Q: What does r²SCAN give for HfRhGe (P-62m, hexagonal)?
A: The E_f is -0.94 eV per atom.

Task: estimate the Boltzmann equation in r2SCAN result for Cd4Ge2O7(O3) (Imm2, orthorhombic).
Answer: relative coherence contribution to the lattice thermal conductivity at 300 K (r2SCAN) 25.66 %, lattice thermal conductivity anisotropy ratio κ_max/κ_min at 300 K (BTE, r2SCAN) 1.18, κ_lat along the lowest-conductivity axis (T = 300 K, BTE, r²SCAN) 1.03 W m⁻¹ K⁻¹, mean relative phonon linewidth at 300 K (r2SCAN) 7.3 % and directionally averaged lattice thermal conductivity κ_L at 300 K from the r2SCAN phonon BTE 1.10 W m⁻¹ K⁻¹

Task: estimate the r²SCAN result for LaY3Se4 (R-3m, rhombohedral).
Answer: ρ(300 K) 35.4 uOhm cm

Q: What does phonons alone in r2SCAN, at 300 K give for Li3CaGa2 (C2/m, monoclinic)?
A: The electronic mean free path ℓ at T = 300 K from r²SCAN, with any spin–orbit coupling correction included is 5.9 nm and the phonon-limited electrical resistivity at 300 K is 39.60 uOhm cm.

Task: estimate the derived from the Bethe-Salpeter equation (on r2SCAN's bands, from G0W0's gap), with any spin-orbit correction result for LiNdTi2O6 (Pmc21).
Answer: optical gap (first bright exciton, SOC-corrected) 4.50 eV

Q: What does r2SCAN+rVV10 give for AgZn2GaS4 (I-4, tetragonal)?
A: The bulk modulus B_0 is 78 GPa.

Q: What does HSE06, of the electrons alone, at long wavelengths give for rutile TiO2 (P42/mnm)?
A: The birefringence δ is 0.216 and the index of refraction (n) is 2.452.
Measurements on it find a size of the birefringence of 0.287 (rutile, visible) and a refractive index of 2.76 (rutile, average).

Q: What does r²SCAN give for Sc3RuSi3 (C2/m)?
A: The modulus of rigidity is 78 GPa and the Young's modulus (Y) is 193 GPa.

Task: estimate the Boltzmann equation in PET-MAD, on a structure that the potential relaxed and DFT didn't result for CdSnAsP (I212121, orthorhombic) (temperature: 300).
Answer: ratio of coherences' conductivity κ_C to total lattice thermal conductivity at 300 K (Boltzmann equation, machine-learned force field) 0.54 %, four-phonon scattering rate normalized to the total rate for heat-carrying phonons at 300 K (BTE with MLP force constants) 18.2 %, mean free path above which phonons carry half of the heat at 300 K (Boltzmann transport, machine-learned potential) 315.3 nm, 300 K lattice thermal conductivity (LTC) along a from the Peierls–Boltzmann equation using a machine-learned potential 11.47 W m⁻¹ K⁻¹, κ_lat along the b axis at 300 K from the phonon Boltzmann equation with a machine-learned potential 11.95 W m⁻¹ K⁻¹ and κ_L along c at 300 K (MLIP-BTE) 11.42 W m⁻¹ K⁻¹

Task: estimate the r2SCAN+D4 result for GeTe (Pnma, orthorhombic).
Answer: κ_lat along the highest-conductivity axis (T = 300 K, r2SCAN+rVV10) 6.0 W m⁻¹ K⁻¹

Task: estimate the the Bethe-Salpeter equation (on r2SCAN's bands, from G0W0's gap) result for MgZrO3 (R3c).
Answer: calculated first bright exciton energy (based on the G0W0 gap) 6.23 eV

Q: What does r²SCAN give for Li2PtO2 (Immm)?
A: The bulk modulus B_0 is 103 GPa.

Q: What does r²SCAN give for Zn4SeS3 (R3m, rhombohedral)?
A: The average volume per atom is 20.3 Å³ per atom.

Q: What does r2SCAN+rVV10 with the gap of HSE06, with independent particles give for GaAlSb2 (P-4m2, tetragonal)?
A: The imaginary refractive index k of the film at 193 nm is 2.58 and the Re(ñ) of the film at 193 nm is 0.96.

Task: estimate the HSE06 result for Cd2As3I (C2/c, monoclinic).
Answer: calculated lowest direct bandgap 1.84 eV

Q: What does r²SCAN give for the (21-30) surface of Ti2Re (P-3m1)?
A: The surface energy γ is 2.62 J m⁻².

Q: What does r²SCAN give for rocksalt HgPo(311)?
A: The work function is 4.65 eV.

Task: estimate the an optimally tuned hybrid with spin-orbit coupling result for LaZn3As3 (Pnma, orthorhombic).
Answer: calculated bandgap energy 0.38 eV

Q: What does Meep, on r2SCAN+rVV10 give for Ta3Ni7 (C2/m, monoclinic)?
A: The polarization extinction ratio (PER) of the wire grid at 193 nm is 15.6 dB and the pass-axis transmittance of the wire grid at 193 nm is 32 %.

Task: estimate the r²SCAN result for Sc2CdN (Cmcm, orthorhombic).
Answer: E_f -1.21 eV per atom

Task: estimate the isotropic Eliashberg theory in r2SCAN result for ZrTi2O (Cmmm).
Answer: superconducting transition temperature from isotropic Eliashberg theory 0.0 K

Task: estimate the r2SCAN+DMFT at 600 K with J = 1.3 eV and a fixed double counting, paramagnetic, with an assumed rate for phonons result for Fe3GaGe2 (P6/mmm) (j: 1.3, double counting: fixed, bands: r2scan, kelvin: 600).
Answer: paramagnetic-state electrical resistivity at 600 K from dynamical mean-field theory 167 uOhm cm and thermopower S (DMFT, PM phase, 600 K) -7 μV K⁻¹

Task: estimate the r2SCAN+rVV10 result for NdScTe3 (Pnma, orthorhombic).
Answer: average volume per atom 30.3 Å³ per atom

Task: estimate the r²SCAN result for BiCd4O(BO3)3 (Cm, monoclinic).
Answer: E_f -1.87 eV per atom